Computed values

- α-quartz silicon dioxide, C–H complex (C_{O}–H_{i}), charge 0, spin 1/2, about C1 symmetry, nucleus: O with 2 Si at 1.61 to 1.62 Å, 2.8 Å from the atom with the most spin: HSE06 ¹⁷O A-tensor eigenvalue of smallest magnitude -3.83 MHz, ¹⁷O HFC principal value Aii (second largest in magnitude) -3.99 MHz, ¹⁷O principal hyperfine coupling constant (largest in magnitude) -12.0 MHz, core spin-polarisation contribution to A_iso(¹⁷O) 1.91 MHz
- monoclinic hafnia, interstitial O (O_{i}), charge -1, spin 1/2, about C1 symmetry, nucleus: O with 3 Hf at 2.05 to 2.10 Å, 4.44 Å from the atom with the most spin: HSE06 (remark: this charge is never the stable one) ¹⁷O A-tensor eigenvalue of smallest magnitude -1.92 MHz, ¹⁷O HFC principal value Aii (second largest in magnitude) -2.06 MHz, ¹⁷O principal hyperfine coupling constant (largest in magnitude) -10.8 MHz, core spin-polarisation contribution to A_iso(¹⁷O) 2.29 MHz